Within r²SCAN+rVV10, a gain peak (mostly the O-H stretch of weakly hydrogen-bonded OH bonded to Si) in the infrared difference spectrum (after less before, reacting groups only, field normal to the surface, 20 cm-1 line width) of the step Zn-O-H* + Hf(NMe2)4 → Zn-O-Hf(NMe2)3* + HNMe2 (earlier: ZnMe2 binds at O-H and loses Me as CH4, then H2O replaces the grafted group's Me with OH, releasing CH4) on (101) surface of α-cristobalite SiO₂ with 4.9 Q³ silanols/nm² (1.6 nm² cell) (remark: such values missed their lab check in r2SCAN+rVV10; the product may have lower forms) is found to have a harmonic normal-mode frequency of 3627 cm-1. The band of the Al-O stretch of OH bonded to Al and Hf (mixed with the bend of OH bonded to Al and Hf; one mode per cell) at the reacting site after the step O-H* + AlMe3 → O-AlMe2* + CH4 on hydroxylated m-HfO₂(1̄11) (2.3 terminal OH and 2.3 μ-OH per nm²) (1.3 nm² cell) was studied in rev-vdW-DF2 (remark: such values missed their lab check in r2SCAN+rVV10; the product may have lower forms), where its harmonic normal-mode frequency equals 580 cm-1. Within PBEsol, the band of the antisymmetric Si-C stretch of CH3 bonded to Si (mixed with the rock of CH3 bonded to Si; one mode per cell) at the reacting site after the step SiMe3* → SiMe2* + Me* (earlier: SiMe3(NMe2) dissociates at its bond to NMe2) on bare Ir(111) (1.0 nm² cell) (remark: such values missed their lab check in r2SCAN+rVV10; the product may have lower forms) is found to have a harmonic normal-mode frequency of 637 cm-1. Within r²SCAN+rVV10, the band of the symmetric B-Cl stretch of Cl bonded to B (mixed with the Si-B stretch of B bonded to two Cl and Si; the higher in wavenumber of 2 such; one mode per cell) at the reacting site after the step BCl3(g) → BCl2* + Cl* (at two bonded surface atoms (bare Si and bare Si)) on otherwise H-covered Si(110) (1.3 nm² cell) (remark: the product may have lower forms) is found to have a harmonic normal-mode frequency of 839 cm-1 and a harmonic frequency with H replaced by D of 839 cm-1. Within r²SCAN+rVV10, the band of the bend of CH bonded to two C and Ru (the 4th highest in wavenumber of 4 such; 2 modes per cell) at the reacting site after the step Cu(acac)2 → Cu(acac)* + acac* on Ru(0001) with no preadsorbed species (1.0 nm² cell) (remark: such values missed their lab check in r2SCAN+rVV10; the product may have lower forms) is found to have an ω_harm (intensity-weighted mean) of 837 cm-1. The band of the Mo-F stretch of F bonded to Mo (the lower in wavenumber of 2 such; one mode per cell) at the reacting site after the step O-H* + MoF6 → O-MoF5* + HF on α-Al₂O₃(0001) (hydroxylated, bridging OH: 15.3 nm⁻²) (1.4 nm² cell) was studied in r²SCAN+rVV10 (remark: such values missed their lab check in r2SCAN+rVV10; the product may have lower forms; less sure, as it couples to atoms that were held), where its harmonic normal-mode frequency equals 575 cm-1. The band of the free N-H stretch of hydrogen-bonded NH2 bonded to Si (the lower in wavenumber of 2 such; one mode per cell) at the reacting site after the step N-HfCl(NH2)2* + NH3 → N-Hf(NH2)3* + HCl (earlier: HfCl4 binds at N-H and loses Cl as HCl, then NH3 replaces the grafted group's Cl with NH2, releasing HCl (twice)) on (0001) surface of β-Si₃N₄ bearing 6.0 NH₂ and 6.0 NH per square nanometer (1.5 nm² cell) was studied in PBEsol (remark: such values missed their lab check in r2SCAN+rVV10; the product may have lower forms), where its harmonic normal-mode frequency equals 3439 cm-1.